Compound; System; Method; Remark; Result
amorphous In-Zn-O with In:Zn = 1:1; "O atom (bonded to 3 In and 1 Zn; 3.99 Å from the defect) at interstitial H (charge -1; as a hydroxyl; nearest metals Zn at 2.6 Å, Zn at 2.6 Å, In at 2.7 Å, In at 2.7 Å and Zn at 3.0 Å)"; LAK on r2SCAN geometries; "such values missed their lab check; a learned potential made the glass; it may ionize in a larger cell; metals trap two of the electrons, and in HSE06 such forms are almost never as stable as charge +1; includes a lasting rearrangement of the glass; the sign means little, as η is near 1"; ¹⁷O quadrupole coupling C_Q (eQV_zz/h) 2.92 MHz
In-Ga-Zn oxide (amorphous, 2:3:1 metal atomic ratio); "O atom (bonded to 3 In and 1 Ga; 3.71 Å from the defect) at interstitial H (charge -1; as a hydroxyl; nearest metals Zn at 2.4 Å, Ga at 2.6 Å, In at 2.7 Å, In at 2.8 Å and Ga at 3.0 Å)"; LAK on r2SCAN geometries; "such values missed their lab check; a learned potential made the glass; it may ionize in a larger cell; metals trap two of the electrons, and in HSE06 such forms are almost never as stable as charge +1; the sign means little, as η is near 1"; ¹⁷O quadrupole coupling C_Q (eQV_zz/h) 2.94 MHz
In-Ga-Zn oxide (amorphous, 10:1:1 metal atomic ratio); O atom (bonded to 2 In and 1 Ga at 1.87 to 2.02 Å), pristine structure from quench run 5; HSE06 on r2SCAN geometries; "such values missed their lab check; a learned potential made the glass"; ¹⁷O quadrupole coupling C_Q (eQV_zz/h) 5.43 MHz
amorphous In-Ga-O with In:Ga = 1:2; O atom (bonded to 3 Ga at 1.78 to 2.03 Å), pristine structure from quench run 8; HSE06 on r2SCAN geometries; "such values missed their lab check; a learned potential made the glass"; ¹⁷O quadrupole coupling C_Q (eQV_zz/h) 5.47 MHz
In-Ga-Zn oxide (amorphous, 4:1:1 metal atomic ratio); O atom (bonded to 1 In, 1 Ga and 1 Zn at 1.86 to 2.07 Å), pristine structure from quench run 7; r2SCAN meta-GGA; "such values missed their lab check; a learned potential made the glass"; "¹⁷O quadrupole coupling C_Q (eQV_zz/h) 4.90 MHz; asymmetry η_Q of the quadrupole coupling tensor 0.07"
In-Ga-Zn oxide (amorphous, 2:1:1 metal atomic ratio); "O atom (bonded to 2 In, 1 Ga and 1 Zn; 3.39 Å from the defect) at an O vacancy with one H 2.3 Å away (charge -1; as H on metal; the missing O was bonded to 1 In and 2 Ga; the metals nearest to the vacant site are Ga at 1.7 Å, In at 1.7 Å, Ga at 2.2 Å, Zn at 3.2 Å and In at 3.2 Å)"; LAK on r2SCAN geometries; "such values missed their lab check; a learned potential made the glass; it may ionize in a larger cell; metals trap two of the electrons, and in HSE06 such forms are almost never as stable as charge +1"; ¹⁷O quadrupole coupling C_Q (eQV_zz/h) -1.85 MHz
amorphous Ga2O3; O atom (bonded to 3 Ga at 1.84 to 1.96 Å), defect-free, quenched sample 8; HSE06 on r2SCAN geometries; "such values missed their lab check; a learned potential made the glass"; ¹⁷O quadrupole coupling C_Q (eQV_zz/h) 3.18 MHz
amorphous In-Ga-Zn oxide (In:Ga:Zn = 5:1:6); "O atom (bonded to 4 Zn; 3.23 Å from the defect) at an O vacancy (charge 0; the missing O was bonded to 2 In and 2 Zn; nearest metals In at 1.7 Å, Zn at 1.7 Å, In at 2.4 Å, Zn at 2.7 Å and Zn at 3.1 Å)"; r2SCAN meta-GGA; "such values missed their lab check; a learned potential made the glass"; "¹⁷O quadrupole coupling C_Q (eQV_zz/h) 2.29 MHz; asymmetry η_Q of the quadrupole coupling tensor 0.64"